| Formula | Symmetry | System | Theory | Mean distance to the nearest neighbour [Å] | Distance between the film's outermost nuclei [Å] | Shortest distance between two atoms [Å] |
|---|---|---|---|---|---|---|
| (112̄0) LaNiGa surface | P6₃/mmc | 4.3 Å thick | DFT-r2SCAN | 2.522 | 2.708 | 2.364 |